- tetragonal BeZnS2 (space group P-4m2, No. 115), [001] axis strained uniaxially by -1.2%: HSE06 computed lowest direct bandgap 4.133 eV
- trigonal GaAlN2 (space group P3m1, No. 156), using the InAlN2 cell parameters: PBEsol CBM effective mass 0.15 m0